Simulation summary

a-InGaZnO4 (low density, 5.24 g/cc), In atom (bonded to 6 O at 2.10 to 2.50 Å), defect-free quenched configuration #2 / HSE06 on r2SCAN geometries (remark: such values missed their lab check, which had only other elements; a learned potential made the glass) / ¹¹⁵In NQCC (C_Q): -260 MHz